First-principles data

At the HSE06 on r2SCAN+rVV10 geometries level, Sc-V co-doped m-ZrO2 (P21/c), 3.12 cat% Sc and 3.12 cat% V (zero pressure, one Zr30ScVO64 SQS) (remark: not checked against measurements) shows a HOMO offset relative to the polar orthorhombic Pca2_1 phase, with levels aligned at the anions of 0.04 eV and a conduction band minimum relative to that of the polar Pca21 phase (aligned at the anions) of 0.01 eV.
According to HSE06 on r2SCAN+rVV10 geometries, Mg-Mo co-doped m-HfO2 (P21/c), 6.25 cat% Mg and 6.25 cat% Mo (zero pressure, one Hf28Mg2Mo2O64 SQS) (remark: not checked against measurements) has a HOMO offset relative to the polar orthorhombic Pca2_1 phase, with levels aligned at the anions of 0.02 eV and a conduction band minimum relative to that of the polar Pca21 phase (aligned at the anions) of -0.10 eV.
At the HSE06 on r2SCAN+rVV10 geometries level, t-Hf0.25Zr0.75O2:Al (P42/nmc) with 12.5% Al on the cation sublattice and 3.12% charge-compensating V_O on the O sublattice (zero pressure, one Zr21Hf7Al4O62 SQS) (remark: not checked against measurements; a more distorted form of the stress-free polar phase is lower; the tetragonal cell is distorted, and is tetragonal only on average) shows a HOMO offset relative to the polar orthorhombic Pca2_1 phase, with levels aligned at the anions of -0.02 eV and a conduction band minimum relative to that of the polar Pca21 phase (aligned at the anions) of 0.14 eV.
According to HSE06 on r2SCAN+rVV10 geometries, tetragonal (P42/nmc) ZrO2 with Si on 3.12% of the cation sites and Ce on 3.12% of the cation sites (stress-free, one quasi-random Zr30SiCeO64 cell) (remark: not checked against measurements) has a HOMO offset relative to the polar orthorhombic Pca2_1 phase, with levels aligned at the anions of -0.16 eV and a conduction band minimum relative to that of the polar Pca21 phase (aligned at the anions) of 0.06 eV.
According to HSE06 on r2SCAN+rVV10 geometries, monoclinic (P21/c) Hf0.5Zr0.5O2 with Tm on 18.8% of the cation sites and compensating vacancies on 4.69% of the O sites (stress-free, one quasi-random Hf13Zr13Tm6O61 cell) (remark: not checked against measurements; the polar phase is strongly distorted; 4f levels left out) has a HOMO offset relative to the polar orthorhombic Pca2_1 phase, with levels aligned at the anions of -0.03 eV and a conduction band minimum relative to that of the polar Pca21 phase (aligned at the anions) of 0.23 eV.
According to HSE06 on r2SCAN+rVV10 geometries, P21/c Hf0.5Zr0.5O2 co-doped with 3.12% Al and 3.12% Sc on the cation sublattice, charge-compensated by vacancies on 1.56% of O sites (zero pressure, one Hf15Zr15AlScO63 SQS) (remark: not checked against measurements) has a HOMO offset relative to the polar orthorhombic Pca2_1 phase, with levels aligned at the anions of 0.00 eV and a conduction band minimum relative to that of the polar Pca21 phase (aligned at the anions) of 0.03 eV.
At the HSE06 on r2SCAN+rVV10 geometries level, Hf0.75Zr0.25O2:Sc (6.25 cat%) in the monoclinic P21/c phase with compensating V_O on 1.56% of sites (zero pressure, one Hf23Zr7Sc2O63 SQS) (remark: not checked against measurements) shows a HOMO offset relative to the polar orthorhombic Pca2_1 phase, with levels aligned at the anions of 0.02 eV and a conduction band minimum relative to that of the polar Pca21 phase (aligned at the anions) of 0.07 eV.
According to HSE06 on r2SCAN+rVV10 geometries, monoclinic (P21/c) ZrO2 with Y on 3.12% of the cation sites and H on 1.56% of the anion sites (stress-free, one quasi-random Zr31YO63H cell) (remark: not checked against measurements) has a HOMO offset relative to the polar orthorhombic Pca2_1 phase, with levels aligned at the anions of 0.00 eV and a conduction band minimum relative to that of the polar Pca21 phase (aligned at the anions) of -0.22 eV.
According to HSE06 on r2SCAN+rVV10 geometries, (La, P)-codoped t-Hf0.5Zr0.5O2 (P42/nmc) with dopants on 6.25% and 6.25% of cation sites, respectively (zero pressure, one Hf14Zr14La2P2O64 SQS) (remark: not checked against measurements; the polar phase is strongly distorted; a more distorted form of the stress-free polar phase is lower; the tetragonal cell is distorted, and is tetragonal only on average) has a HOMO offset relative to the polar orthorhombic Pca2_1 phase, with levels aligned at the anions of -0.14 eV and a conduction band minimum relative to that of the polar Pca21 phase (aligned at the anions) of 0.24 eV.
According to HSE06 on r2SCAN+rVV10 geometries, antipolar ZrO2 (orthorhombic, Pbca, No. 61) with site occupancies of 6.25% V (cation) and 3.12% N (anion) (zero pressure, one Zr30V2O62N2 SQS) (remark: not checked against measurements) has a HOMO offset relative to the polar orthorhombic Pca2_1 phase, with levels aligned at the anions of -0.15 eV and a conduction band minimum relative to that of the polar Pca21 phase (aligned at the anions) of -0.05 eV.
At the HSE06 on r2SCAN+rVV10 geometries level, scandium- and hydrogen-doped Hf0.5Zr0.5O2 in the nonpolar Pbcn o-phase (6.25% of cation sites and 3.12% of anion sites, respectively) (zero pressure, one Hf15Zr15Sc2O62H2 SQS) (remark: not checked against measurements) shows a HOMO offset relative to the polar orthorhombic Pca2_1 phase, with levels aligned at the anions of -0.28 eV and a conduction band minimum relative to that of the polar Pca21 phase (aligned at the anions) of 0.07 eV.
According to HSE06 on r2SCAN+rVV10 geometries, non-polar orthorhombic (Pbcn) HfO2 with Tb on 6.25% of the cation sites and compensating vacancies on 1.56% of the O sites (stress-free, one quasi-random Hf30Tb2O63 cell) (remark: not checked against measurements; 4f levels left out) has a HOMO offset relative to the polar orthorhombic Pca2_1 phase, with levels aligned at the anions of -0.28 eV and a conduction band minimum relative to that of the polar Pca21 phase (aligned at the anions) of -0.20 eV.